{"formula": "Si (Fd-3m) with Mn on 3.12% of the Si sites (1.5×10²¹ cm⁻³)", "case": "periodic array of neutral dopants, at the undoped r2SCAN lattice, no spin-orbit coupling", "xc": "TASK on r2SCAN geometries", "remark": "not checked against measurements; its carriers are neither clearly free nor bound; the valence band edge is ill-defined", "mean energy of the minority-spin Mn d level in the valence band (above the valence band edge) [eV]": -0.79, "bottom of the minority-spin Mn d level in the valence band (above the valence band edge) [eV]": -1.23, "top of the minority-spin Mn d level in the valence band (above the valence band edge) [eV]": -0.320, "filling of the minority-spin Mn d level in the valence band [%]": 100, "share on Mn of the minority-spin Mn d level in the valence band [%]": 28}